Computed values

[r2SCAN ΔSCF] TiN(001)/m-HfO2(010)/TiN(001) (+3.7 O/nm²), Hf atom (bonded to 6 O at 1.98 to 2.29 Å; bonded to the added O; 3.0 Å into the monoclinic HfO2(010) from the electrode's outer plane) at interstitial O (2.0 Å into the monoclinic HfO2(010) from the electrode's outer plane) in a stack (remark: atoms' shifts narrowly missed their lab check; one small model of the interface; includes a wider rearrangement of the stack; the oxide's binding energies are probably too high): difference of the Hf 4f binding energy from that of gaseous HfF4 (the solid's counted from the Fermi level, and the gas's from the vacuum level) = -8.70 eV
[PBEsol ΔSCF on r2SCAN geometries] a-HfO2 between two TaN(001) contacts (4.8 extra O/nm²), Hf atom (bonded to 6 O at 2.06 to 2.33 Å and 1 N at 2.23 Å; 2.4 Å into the amorphous HfO2 from the electrode's outer plane) in a stack (remark: atoms' shifts narrowly missed their lab check; one small model of the interface; the stack has a lower, rebuilt form; the oxide's binding energies are probably too high): difference of the Hf 4f binding energy from that of gaseous HfF4 (the solid's counted from the Fermi level, and the gas's from the vacuum level) = -8.60 eV